ωB97M-V/SMD//B3LYP-D4 with no outer waters run on aqueous [Sn(C2H7O7P2)(H2O)4]⁺, roughly square pyramidal, singlet, ligand bound by 1 phosphoryl O, protonated at alcohol O and phosphoryl O ×3; ligand, in any protonation state: 1-hydroxyethane-1,1-diphosphonate finished: HOMO energy = -9.902 eV, LUMO energy (may be a diffuse state) = 0.530 eV, continuum solvation energy = -403.1 kJ/mol, dipole moment (about the center of mass) = 23.96 D
HSE06 ΔSCF on r2SCAN+rVV10 geometries run on adsorbate-free (100) surface of Si0.5Ge0.5 with p(2×2)-ordered tilted dimers, C atom (bonded to 3 H and N; one of 6 alike) of intact adsorbed HfCp(NMe2)3, areal coverage of 0.82 per square nanometer (remark: not checked against measurements; one random arrangement of the alloy; partly dissociated, with a bond stretched by over 18%; at best metastable, as a reacted form is lower) finished: core-level C 1s binding-energy shift (relative to C bonded to 3 H and N in gaseous HfCp(NMe2)3) = -0.71 eV
r2SCAN meta-GGA run on amorphous Ga-Zn oxide (Ga:Zn = 1:1), O atom (bonded to 2 Ga and 2 Zn at 1.88 to 2.03 Å), defect-free, quenched sample 3 (remark: such values missed their lab check; a learned potential made the glass) finished: quadrupole coupling C_Q of ¹⁷O = 1.48 MHz, field-gradient asymmetry η = 0.62
LAK + Landauer transport run on Ru substituting for Cu at the Σ5 (310)[001] symmetric tilt grain boundary in θ-CuAl2, 2.2 solute atoms per nm² (remark: the same calculation in r2SCAN missed its lab check on pure metals' clean boundaries; may include another fault beside the boundary; the solute hardly binds there; the solute's site lies off the boundary plane; may not be converged) finished: specific resistance added to the clean boundary's = 0.22 fΩ m², specific resistance = 0.744 fΩ m², mean electron reflection probability = 40.3 %, Landauer conductance per area = 0.5416 ×10¹⁵ S/m²
B3LYP-D4/C-PCM run on first transition state of the Si-N bond-breaking wet-etch reaction of Si(OH)3-NHSiH3 (SiN_x cluster model) with aqueous HF2⁻, 2 further explicit waters, etchant at 1 mol/L, associative path; at this point: Si-F forms finished: Si-N distance (bond to the leaving group) = 1.711 Å, magnitude of the imaginary frequency = 118 cm-1, Si-F distance (forming bond) = 2.222 Å, angle between the forming bond and the bond to the leaving group = 81 degrees
PBEsol on HSE06 geometries run on monoclinic HfO2 in P21/c, Sn on Hf's site next to Sn on Hf's site, charge +1, spin 1/2, about C1 symmetry, nucleus: Hf with 7 O at 2.04 to 2.24 Å, 2.24 Å from the atom with the most spin finished: net spin on the atom (in its Voronoi cell) = -0.008 electrons
harmonic transition-state theory on r2SCAN+rVV10//rev-vdW-DF2 run on reaction Ir(hfac)(CO)2* + O* → Ir(hfac)(CO)* + CO2* on Ir(111) precovered with 5.0 O per nm², 1.61 nm² cell, hfac: hexafluoroacetylacetonate (remark: the same calculation in rev-vdW-DF2 missed its lab check on clean surfaces' barriers; the barrier may be far too high, as the path may not begin at the reactant's lowest pose; the barrier may be too low, as DFT didn't follow the whole path; DFT didn't follow the whole path; may be too fast, as any rise to the separated fragments isn't counted) finished: log10 of the forward rate constant in s⁻¹ (200 °C, per site at unit coverages) = -11.5, log10 of the forward rate constant in s⁻¹ (300 °C, per site at unit coverages) = -7.2, log10 of the forward rate constant in s⁻¹ (400 °C, per site at unit coverages) = -4.2
r2SCAN meta-GGA run on a-In–Ga–Zn–O with cation ratio In:Ga:Zn = 1:1:2, O atom (bonded to 1 In, 1 Ga and 2 Zn; 3.81 Å from the defect) at interstitial H (charge -1; as a hydroxyl; nearest metals Zn at 2.4 Å, Zn at 2.5 Å, Zn at 2.6 Å, Zn at 2.7 Å and In at 2.8 Å) (remark: such values missed their lab check; a learned potential made the glass; it may ionize in a larger cell; metals trap two of the electrons, and in HSE06 such forms are almost never as stable as charge +1) finished: quadrupole coupling C_Q of ¹⁷O = -2.05 MHz, field-gradient asymmetry η = 0.38
HISS run on Si, complex formed by Zn at a substitutional site and a C interstitial, overall spin moment 1 μB when the defect charge is -1, 0 μB when it is -2, metastable arrangement when it is -1 (remark: the same atoms are lower as another defect; such values missed their lab check) finished: relaxation energy (charge -1, from the geometry of charge -2) = 0.13 eV, Huang Rhys factor (charge -1, from the geometry of charge -2) = 3.8, effective phonon energy (charge -1, along the -1/-2 configuration coordinate) = 33 meV, relaxation energy (charge -2, from the geometry of charge -1) = 0.13 eV, Huang Rhys factor (charge -2, from the geometry of charge -1) = 3.7, effective phonon energy (charge -2, along the -1/-2 configuration coordinate) = 34 meV
PBEsol on HSE06 geometries run on cubic In2O3, complex formed by N at the O position and N at the O position, charge +2, spin 1, about C2 symmetry, nucleus: In with 5 O at 2.13 to 2.17 Å and 1 N at 2.43 Å, 2.43 Å from the atom with the most spin, mean of 2 alike (remark: the isotropic part lacks core polarization) finished: isotropic ¹¹⁵In hyperfine coupling a = 176 MHz, axial ¹¹⁵In hyperfine coupling b (A∥ = a + 2b) = 10.2 MHz
r2SCAN molecular dynamics run on O-modified TiN(100) (N → 2 O, 2.8 per nm²), initially bare, recoil ejection of O from the surface, outward normal impulse on an outermost oxygen atom bound to 1 surface titanium atom, 0.71 nm² simulation cell at 0 K (remark: not checked against measurements) finished: threshold recoil energy = 8.33 eV, ratio of the threshold recoil energy to the frozen-atom removal energy = 1.12
optB86b-vdW on r2SCAN geometries run on IrSi in Pnma, diffusion of interstitial Ru, lattice constants ordered as b < a < c (remark: not checked against measurements) finished: migration barrier (along [010]) = 1.98 eV, migration barrier (in all three dimensions) = 2.54 eV, solution energy at the highest saddle (against bulk Ru) = 4.05 eV
LAK on r2SCAN geometries run on amorphous In-Zn-O with In:Zn = 5:1, O atom (bonded to 1 In and 3 Zn; 3.86 Å from the defect) at interstitial H (charge -1; as a hydroxyl; nearest metals Zn at 2.5 Å, Zn at 2.7 Å, In at 2.8 Å, In at 2.8 Å and In at 2.9 Å) (remark: such values missed their lab check; a learned potential made the glass; it may ionize in a larger cell; metals trap two of the electrons, and in HSE06 such forms are almost never as stable as charge +1) finished: quadrupole coupling C_Q of ¹⁷O = -2.76 MHz
DFT (PBEsol) run on polar orthorhombic (Pca21) ZrO2 with Ce on 6.25% of the cation sites, (111) film at +1% biaxial strain, one quasi-random Zr30Ce2O64 cell, uniform polarization reversal with the polar and spacer layers swapping roles (remark: not checked against measurements) finished: switching barrier = 27.6 meV per formula unit, energy of the reversed state relative to the start, with the dopants left in place = 0.0 meV per formula unit, spontaneous polarization (half the charge switched along c) = 49.1 μC/cm²
LC-ωPBE-D3(BJ)/SMD//B3LYP-D4 run on Si-Si bond cleavage in Si(SiH3)(OH)2-SiH3 (a cluster model of silicon) by HF2⁻ in aqueous solution, with 4 extra explicit water molecules and 1 M etchant, via an associative route (remark: this method missed its lab check; the change with temperature is unreliable) finished: log10 of the Eyring rate per bond in s⁻¹ (80 °C, 1 mol/L of etchant) = 1.3
r2SCAN-D4/SMD//B3LYP-D4 run on NH3-assisted Si-Ge hydrolysis step in aqueous etching of SiGe (modeled by the SiH3-GeH3 cluster), explicit solvation by 3 extra waters, 1 molar etchant, direct channel, not via an adduct (remark: this method missed its lab check; ωB97M-V's barriers for Ge and SiGe are far above those from measured etch rates) finished: Gibbs energy barrier at 25 °C (largest rise from the reactants or any minimum reached first) = 64.2 kJ/mol, log10 of the Eyring rate per bond in s⁻¹ (25 °C, 1 mol/L of etchant) = 1.5
r2SCAN with half a core hole run on Ga2O3 in the amorphous phase, O atom (neighbours Ga at 1.83 Å (which has 4 O), Ga at 1.93 Å (5 O), Ga at 1.97 Å (4 O); 3.03 Å from the defect) at an O vacancy (charge 0; the missing O was bonded to 3 Ga; nearest metals Ga at 1.4 Å, Ga at 1.7 Å, Ga at 2.3 Å, Ga at 3.3 Å and Ga at 3.4 Å), spectral broadening 1 eV, measured ZnO peak used as the energy calibration standard (remark: such values missed their lab check; a learned potential made the glass; includes a lasting rearrangement of the glass) finished: onset of the O K-edge absorption (where the cross-section reaches 0.25 Mb) = 532.68 eV, centroid of the O K-edge absorption (over 528 to 548 eV) = 539.24 eV, peak energy of the O K-edge absorption (the only peak) = 538.4 eV
HSE06 on r2SCAN geometries run on Si3Ge (P-4m2) with Sn on 1.04% of the Si sites (3.8×10²⁰ cm⁻³), ordered alloy, periodic array of neutral dopants, site beside 2 Si and 2 Ge, at the undoped r2SCAN lattice, site symmetry mm2, no spin-orbit coupling (remark: not checked against measurements; another form is close in energy, and other methods may prefer it) finished: band velocity relative to the undoped band's (corrected for the array's band folding, conduction band, at the level that one electron per dopant would reach) = 1, spectral weight kept by the unfolded band (conduction band, at the level that one electron per dopant would reach) = 99 %, share of the band on Sn (conduction band, at the level that one electron per dopant would reach) = 0.8 %, share of the band on the replaced atom before doping (conduction band, at the level that one electron per dopant would reach) = 0.7 %
r2SCAN+rVV10 run on an NbOI2-type monolayer of NbOF2, uniform polarization reversal at fixed lattice, s is the path length over all atoms (remark: not checked against measurements) finished: polar displacement of the metals along the metal-oxygen chain axis at s = 0.12 Å = 0.08 Å, polar displacement of the metals along the metal-oxygen chain axis at s = 0.26 Å = 0.01 Å, polar displacement of the metals along the metal-oxygen chain axis at s = 0.35 Å = 0.00 Å, polar displacement of the metals along the metal-oxygen chain axis at s = 0.49 Å = 0.00 Å, polar displacement of the metals along the metal-oxygen chain axis at s = 0.61 Å = -0.05 Å, polar displacement of the metals along the metal-oxygen chain axis at s = 0.69 Å = -0.08 Å
r2SCAN+rVV10 run on amorphous Hf2Si2O5N2, reaction Si-N + HBr → Si-Br + H-N of one molecule with one Si-N bond, at one 1.78 Å bond picked for a low product and as typical, with the attacked Si bonded to 3 O and 1 N, and the leaving N to 3 Si at angles of 116° and 120° to the bond, in the product (remark: a learned potential made the glass; the molecule falls apart with next to no barrier) finished: Bader charge of the attacked Si = 3.14 e, Bader charge of the leaving N = -2.02 e, Bader charge of the molecule's Br = -0.70 e, Bader charge of the transferred H = 0.49 e
HSE06 hybrid DFT run on V_O close to the interface of SiO2 with unstrained Si0.25Ge0.75(001), layer: amorphous SiO2, distance from interface 1: 1.5 Å, bonded atoms: 2 Si (remark: one site in one model; one charge is only metastable; not converged with the cell's size; this method missed its lab check) finished: transition level above valence band of Si0.25Ge0.75 (+2/+1) = -0.45 eV, transition level below conduction band of Si0.25Ge0.75 (+2/+1) = 1.28 eV, transition level above valence band of amorphous SiO2 (+2/+1) = 3.90 eV, transition level below conduction band of amorphous SiO2 (+2/+1) = 3.57 eV, transition level above valence band of Si0.25Ge0.75 (+2/0) = -1.19 eV, transition level below conduction band of Si0.25Ge0.75 (+2/0) = 2.02 eV
r2SCAN+rVV10 run on one O2 molecule on a free-standing h-BN sheet one atomic layer thick with a hole made by removing one N atom and its three nearest neighbours, its 6 edge atoms each bearing a single H, permeation TS (remark: within the noise) finished: imaginary wavenumber along the path with the sheet held still = 97 cm-1
r2SCAN meta-GGA run on amorphous Ga-Zn-O with Ga:Zn = 1:5, Zn atom (bonded to 4 O; 3.73 Å from the defect) at an O vacancy holding two H (charge 0; as two H on metals; the missing O was bonded to 4 Zn; nearest metals Zn at 1.6 Å, Zn at 2.1 Å, Zn at 2.1 Å, Zn at 2.7 Å and Zn at 3.5 Å) (remark: not checked against measurements; a learned potential made the glass; includes a lasting rearrangement of the glass; with the core hole its sign may differ) finished: initial-state Zn 1s binding-energy shift (relative to its element's mean in the defect-free film) = -0.07 eV, initial-state Zn 1s binding-energy shift (relative to the same atom without the defect) = 0.01 eV
optB88-vdW//rev-vdW-DF2 run on AlH2(CH2CHCH2)* → AlH2* + CH2CHCH2* on Al-terminated NiAl(100) (remark: the same calculation in rev-vdW-DF2 missed its lab check; the saddle has no imaginary mode on a rigid slab; the barrier may be too low, as DFT didn't follow the whole path) finished: activation barrier from the adsorbed reactant = 0.22 eV, energy of the transition state relative to the gas-phase reactant = -3.06 eV
RPBE on rescaled r2SCAN geometries run on Rh in Fm-3m, (111) cleavage through a layer of substitutional Nb on Rh sites, Γ_Nb = 4.0 nm⁻² (1 per 4 primitive 2D cells), cell charge q = 0, cleaved between atomic planes spaced by 2.19 Å (remark: not checked against measurements; may be of another magnetic state) finished: change in the rigid work of separation per Nb atom (from the pure crystal's) = 0.51 eV, peak traction (in rigid separation, estimated at r2SCAN's peak opening) = 30.6 GPa, relative change in the peak traction (from the pure crystal's, estimated at r2SCAN's peak opening) = 2.8 %
r2SCAN+rVV10 run on freestanding (101)-oriented tetragonal HfO2 (P42/nmc) thin film with a thickness of 6 cation layers, orientation given for a 3.6 × 3.6 × 5.2 Å bulk cell, uncapped, lutetium doping in the second cation plane, 2 Lu in place of Hf with 1 oxygen vacancy per 45 Å² cell (remark: this method missed its lab check; the doped film is only metastable; includes the doped film's leaving its phase with the dopants in the middle) finished: segregation energy from the film's middle (negative if favorable) = -0.100 eV per Lu
r2SCAN+rVV10//rev-vdW-DF2 run on reaction Si2H6* + Cl* → SiH3SiH2* + HCl* on Si-terminated PtSi(011) (axes b < a < c) precovered with 6.3 Cl per nm², A = 1.58 nm² (remark: the same calculation in rev-vdW-DF2 missed its lab check on clean surfaces' barriers; the barrier may be too high, as the path starts above the reactants' lowest state; the surface itself rearranges; the layer rearranges into a higher form than its reference, and a lower one may exist) finished: reverse activation barrier from the separately adsorbed products = 1.51 eV
r2SCAN+rVV10//rev-vdW-DF2 run on adsorbed cyclo-CCHCH2CHCCHCH2CH on the (111) surface of platinum (remark: the same calculation in rev-vdW-DF2 missed its lab check) finished: formation energy (against CH4(g) and H2(g)) = 7.86 eV
r2SCAN+rVV10 run on (001)-oriented polar orthorhombic Hf0.5Zr0.5O2 (space group Pca2_1) between short-circuited tantalum-terminated TaN(111) electrodes, 8 cation planes thick, ordered alloy, rock-salt TaN strained to fit the film, abrupt single-domain model, polarization counted from cubic fluorite, with 1/2 H added for each outermost cation at its top interface, polarized away from the top interface, at the interface that the polarization points away from (remark: not checked against measurements) finished: distance from the film's outermost cations to the electrode's first plane = 2.87 Å, buckling of the electrode's first plane = 0.15 Å, Bader charge of the nearer half of the electrode = 6.61 e/nm², mean Bader charge of the film's outermost H = -0.61 e, mean Bader charge of the film's outermost O = -1.35 e, greatest height of the film's H beyond its outermost cations = 1.44 Å
HSE06-D3//r2SCAN+rVV10 run on atomic N adsorbed on AlN(10-10), with one NH2 on each top Al and one H on each top N, coverage 1.08 per nm², reacted: N2H2 (with NH2 from the surface, on Al) (remark: not checked against measurements; other products may be lower) finished: reactive adsorption energy from the gas (negative if exothermic) = -2.59 eV
rev-vdW-DF2 run on bare Ru(0001), ordered monolayer of the thiol C6HF5S (R-SH → RS* + ½ H2, R = pentafluorophenyl), 3.17 molecules per nm², 2 per cell (remark: a ring has leant over, and binds through its carbons) finished: mean number of bonds to the surface = 5 per molecule, mean bond length from the molecule's C to the surface's Ru = 2.17 Å, mean bond length from the molecule's S to the surface's Ru = 2.44 Å, bond length from the molecule's F to the surface's Ru = 2.38 Å
HSE06 ΔSCF on r2SCAN+rVV10 geometries run on hydroxylated α-cristobalite SiO2(101) (single silanols, 4.9 OH/nm²), C atom (in a molecule with no bond to the surface; bonded to H, 2 C and Ru; one of 5 alike) of intact adsorbed RuCpEt(CO)2, areal coverage of 0.61 per square nanometer (remark: its lab check passed, but had no case like this) finished: core-level C 1s binding energy (from the vacuum level of the adsorbate-free surface, calibrated to one measured line) = 290.77 eV